Calculated properties

## TaNbC (#10)
WC results
D(E) averaged from about 0.4 eV below to about 0.4 eV above E_F: 0.396 states/eV per atom

## HfSn3S8 (#65), at 1.5 GPa
rev-vdW-DF2 results
D(E) averaged from about 0.4 eV below to about 0.4 eV above E_F: 0.399 states/eV per atom